DFT results

formula	system	method	remark	result
elemental silicon-I	interstitial H complexed with interstitial O, charge +1, Cs symmetry, local vibrational mode: the 2nd highest of 4, shared by the defect's O and H	PBEsol at r2SCAN's lattice	-	harmonic vibrational frequency (64-site supercell, single k-point) 1107 cm-1
alpha-quartz silicon(IV) oxide	interstitial B, charge +1, C1 symmetry, local vibrational mode: the 2nd highest of 3	DFT-r2SCAN	its lab check passed, but had no case like this; the structure may be metastable in r2SCAN	ν_harm 1333 cm-1; ω_harm (defect B: ¹¹B → ¹⁰B) 1350 cm-1